Simulation summary

Ba1 Ge1 In4 Si2 in P4/mmm by r2SCAN → E_form -0.1 eV/atom
N3 W1 Y1 in Pm by LAK (remark: doubtful: it includes the strain energy of another functional's geometry) → E_form -1.2 eV/atom